DFT results

Formula  Space group  Theory  Remark  Heat of formation [eV per atom]  lab value
Rb2PbSnBr6  #123  PET-OMat-S (machine-learned potential)  -  -1.3  -
ordered Nb0.75Ta0.25Co3  #123  revPBE  doubtful: it includes the strain energy of another functional's geometry  -0.2  -
titania  #154  MACE-MPA-0+D3(BJ) (machine-learned potential)  -  -3.1  TiO2 (rutile, P42/mnm): formation enthalpy -945 kJ/mol (298.15 K)
CaIn2Si2O8  #165  vdW-DF-cx  doubtful: it includes the strain energy of another functional's geometry  -2.4  -
AlBN2  #156  PBEsol  -  -1.1  -
KLaTi2O6  #25  r2SCAN  -  -3.4  -
HfTa3Si4  #6  rev-vdW-DF2  -  -0.5  -
CoCuAl5  #8  BLYP  doubtful: it includes the strain energy of another functional's geometry  -0.2  -